| crystal | symmetry | system | measured | method | remark | result |
|---|---|---|---|---|---|---|
| iron cobalt nickel boride Fe$_{3}$Co$_{4}$NiB$_{4}$ | No. 38 | - | - | GGA-PBEsol | - | density of states N(E) averaged over approximately E$_{F}$ ± 0.4 eV 0.933 states/eV per atom; spin polarisation in the vicinity of the Fermi level -32.40 %; maximum spin magnetic moment on a single atom 1.887 μB |
| Mg5PdAl | P4/mmm | neutral Pd-on-Al antisite, 56-atom cell | - | GGA-PBEsol | - | density of states N(E) averaged over approximately E$_{F}$ ± 0.4 eV 0.369 states/eV per atom |
| Rh6BSn4 | P63/mmc | neutral Sn vacancy (site 1 of 3), 44-atom cell, from the pure elements | - | r2SCAN-L | doubtful: it includes the strain energy of another functional's geometry | ΔE$_{f}$ 3.10 eV |
| zincblende BePo | - | (110) facet, t$_{film}$ = 8.2 Å | - | GGA-PBEsol | - | electron affinity (EA) 3.41 eV |
| VCl3 | P-31m | - | - | PBEsol+SOC | - | magnetic moment per atom 0.50 Bohr magnetons per atom |
| wurtz-stannite Cu$_{2}$CdSiS$_{4}$ | - | Ge-on-Cd substitution (Ge$_{\mathrm{Cd}}$), sublattice concentration 1/4 | undoped Cu2CdSiS4 (orthorhombic, Pmn21): band gap 2.45 eV | GGA-PBEsol | - | calculated largest E$_{g}$ near the Fermi energy 1.314 eV; calculated HOMO-LUMO gap 1.314 eV |
| strontium mercury germanide Sr$_{2}$HgGe | No. 225 | (110) facet, t$_{film}$ = 5.5 Å | - | r2SCAN+SOC | - | surface formation energy 0.60 J/m^2 |
| Ba$_{2}$YO$_{3}$F | No. 129 | - | - | r²SCAN | - | calculated direct gap E$_{g}$,dir 3.878 eV |
| KCdN$_{3}$O$_{6}$ | No. 146 | - | - | DFT-LDA | - | calculated largest E$_{g}$ near the Fermi energy 2.141 eV; calculated HOMO-LUMO gap 2.141 eV |
| silver indium telluride AgInTe$_{2}$ | No. 33 | (010) facet, t$_{film}$ = 4.5 Å | - | GGA-PBEsol | - | valence band maximum below the vacuum level 5.38 eV |
| Co-Ni-Al compound Co$_{2}$NiAl$_{5}$ | No. 166 | - | - | GGA-PBEsol | - | density of states N(E) averaged over approximately E$_{F}$ ± 0.4 eV 0.823 states/eV per atom; spin polarisation in the vicinity of the Fermi level -45.49 %; shear modulus (VRH average) 51.80 GPa; aggregate Young's modulus Y (VRH) 135.2 GPa; elastic modulus C$_{11}$ 199.9 GPa; elastic modulus C$_{12}$ 92.11 GPa |
| Y-Fe-Al compound Y$_{2}$Fe$_{3}$Al | No. 194 | (10$\bar{1}$0) facet, t$_{film}$ = 13.4 Å | - | DFT-LDA | - | magnetic moment per atom 0.87 Bohr magnetons per atom |